Computed values

Calculations on Cu5ScS4 (space group Immm) with r2SCAN (remark: has imaginary modes) yield a most imaginary phonon frequency of -113 cm-1 and a highest phonon frequency of 337 cm-1.

With r2SCAN, we obtain for RbH5P2O8 (rubidium pentahydrogen diphosphate) (space group C2/c) (remark: has imaginary modes) a most imaginary phonon frequency of -415 cm-1 and a highest phonon frequency of 3105 cm-1.